Calculated properties

non-spin-polarized r2SCAN+rVV10//rev-vdW-DF2 gives the reaction Rh(MeCp)* → Rh(cyclo[C(CH2)CHCHCHCH])* + H* on Rh(100) (remark: the same calculation in rev-vdW-DF2 missed its lab check; these minima needn't be the lowest) a forward Eb with the local minimum just ahead of the TS on the path as initial state of 0.491 eV and an ETS − E(local minimum just after the TS) of 1.012 eV.
HSE06 on r2SCAN geometries predicts that an O atom (bonded to 3 Ga; 2.89 Å from the defect) at an O vacancy (charge 0; the missing O was bonded to 1 In and 2 Ga; nearest metals Ga at 1.4 Å, In at 2.0 Å, Ga at 2.7 Å, Ga at 2.9 Å and Ga at 3.3 Å) in indium gallium oxide (amorphous, 1 In per 5 Ga) (remark: such values missed their lab check; a learned potential made the glass) has a ¹⁷O quadrupole coupling constant (C_Q) of 5.71 MHz.
B3LYP-D4/C-PCM gives the transition state in the aqueous oxidation of the Ge-H bond of Ge(SiH3)3-H (a cluster model of SiGe) by H2O2 with NH3 (3 further explicit waters, etchant at 1 mol/L, its parts already together, one-step oxidation; at this point: Ge-O forms, H-O forms, Ge-H breaks, O-O breaks and H transfer) a Ge–H distance to the leaving group of 1.661 Å, an abs(ν_imag) of 751 cm-1, a r(Ge–O, forming) of 2.859 Å and an angle of the bond being formed to the leaving-group bond of 13 deg.
TASK gives an O vacancy near the amorphous SiO2/β-Ga2O3(010) interface (0.9 Å into β-Ga2O3 from interface 1, site bonded to 3 Ga) (remark: one site in one model; a metastable level in HSE06; the same calculation in HSE06 missed its lab check) a (+2/+1) trap energy level above the β-Ga2O3 valence band (ET − EV) of 2.23 eV and a (+1/0) trap energy level above the β-Ga2O3 valence band (ET − EV) of 1.91 eV.
HISS gives an As dangling-bond site (back-bonded to one As, one Ga and one In) with the As replaced by Se, near the Al2O3/As-terminated In0.5Ga0.5As(001) interface (0.9 Å into the In0.5Ga0.5As from its upper (001) interface with Al2O3, arsenic-terminated (interface 1)) (remark: one site in one model; not checked against measurements) a passivation reaction energy (negative if exothermic) exchanging atoms with trigonal Se and grey As (Fermi level at mid-gap of In0.5Ga0.5As) of -1.11 eV.
r2SCAN predicts that an In atom (bonded to 6 O at 2.05 to 2.40 Å) in amorphous In-Ga-Zn-O (In:Ga:Zn = 5:1:6) (quenched structure 6, no defects) (remark: such values missed their lab check, which had only other elements; a learned potential made the glass) has a ¹¹⁵In quadrupolar coupling constant C_Q of -329 MHz and an EFG asymmetry parameter η of 0.19.
PBEsol ΔSCF on r2SCAN+rVV10 geometries predicts that a surface Hf atom (bonded to 4 O and 2 F, and to O of the adsorbate; 1.0 Å below the adsorbate-free surface's top heavy atom) beside intact adsorbed RuO4 on (001) facet of monoclinic-phase HfO2, fluorinated to 7.6 bridging F per nm² (adsorbed at an areal density of 0.95/nm²) (remark: its lab check passed, but had no case like this; one of several forms of this termination; the surface is metastable, as it has a lower form; less sure for a transition metal in a compound) has a ΔBE(Hf 4f7/2) vs. the substrate peak of 0.14 eV.
r2SCAN+rVV10//rev-vdW-DF2 predicts that CH3OH(ads) → CH3O(ads) + H(ads) on Ru(0001) at a F precoverage of 11.8 nm⁻² (surface cell area 1.02 nm²) (remark: not checked against measurements) has a reaction energy E_rxn, non-interacting separate adsorbates of 0.82 eV.
binary-encounter-Bethe (BEB) theory on G0W0 levels//ωB97X-D3(BJ) predicts that gaseous Zr(OMe)4(NCMe) (name: (acetonitrile)tetramethoxozirconium) (remark: not checked against measurements) has a peak value of the total electron ionisation cross-section Q_ion of 32.2 Å² and an electron kinetic energy at the ionisation cross-section peak (E_peak) of 80 eV.
G0W0@ωB97X-D3(BJ)//ωB97X-D3(BJ) gives gaseous WCl2(OH) (name: dichloro(hydroxo)tungsten) (remark: not checked against measurements) a binding energy of occupied level 13 counted down from the HOMO, degenerate levels counted once of 14.2 eV, a binding energy of occupied level 14 counted down from the HOMO, degenerate levels counted once of 17.8 eV, a binding energy of occupied level 15 counted down from the HOMO, degenerate levels counted once of 24.7 eV and a binding energy of occupied level 16 counted down from the HOMO, degenerate levels counted once of 31.4 eV.
r2SCAN predicts that an N dangling bond (backed by two Si) with added CH3 near the interface of nitrided SiO2 on Si(001) (distance from interface 2 into the amorphous SiO2: 2.0 Å) (remark: one site in one model; the site was built around H, so may be tight; a lower structure may be missing; not checked against measurements) has a passivation reaction energy (negative if exothermic) exchanging atoms with graphite and H2 molecules (Fermi level at mid-gap of Si) of -0.56 eV and a ΔE_pass (from CH4, 1/2 H2 released, EF at Si midgap, negative if exothermic) of 0.68 eV.
r2SCAN with a full core hole gives an O atom (neighbours Zn at 1.93 Å (which has 4 O), Zn at 1.99 Å (5 O), Zn at 2.03 Å (6 O), In at 2.09 Å (5 O)) in amorphous phase of InGaZnO4 (270 K/ps quench) (non-defective cell, melt-quench realization 7, spectrum broadened by 1 eV, photon energies calibrated using the experimental ZnO peak) (remark: not checked against measurements; a learned potential made the glass) a maximum cross-section σ_max of the 1st of 3 O K-edge absorption peaks of 1.10 Mb, an O K-edge XAS intensity at the top of peak 2 of 3 (as a cross section) of 0.81 Mb and a σ_peak (O K-edge XAS, peak 3 of 3) of 0.72 Mb.